Simulation summary

| compound | system | method | remark | harmonic wavenumber [cm-1] | anharmonic wavenumber (Morse estimate) [cm-1] | harmonic wavenumber with D in place of H [cm-1] |
|---|---|---|---|---|---|---|
| (101)-oriented alpha-cristobalite SiO$_{2}$ with 4.9 Q3 Si-OH surface sites per nm² | band of the O-H stretch of OH bonded to Si (one mode per cell) at the reacting site after the step O-SiMe3* + BCl3 → O-BCl2* + SiMe3Cl (earlier: SiMe3(NMe2) binds at O-H and loses NMe2 as HNMe2), computational cell 1.6 nm² in area | r2SCAN+rVV10 | such values missed their lab check in r2SCAN+rVV10; the product may have lower forms | 3811 | 3625 | 2775 |